DFT results

Cs3Pt (Pnma) | r²SCAN | formation energy from the elements 0.0 eV atom⁻¹
Sn2CuKTe3 (P6_3mc) | HSEsol | formation energy from the elements -0.5 eV atom⁻¹
Zr3Li3Se4S2 (Fddd) | r²SCAN | formation energy from the elements -1.6 eV atom⁻¹
FeWSi (F-43m) | r2SCAN+rVV10 | formation energy from the elements -0.2 eV atom⁻¹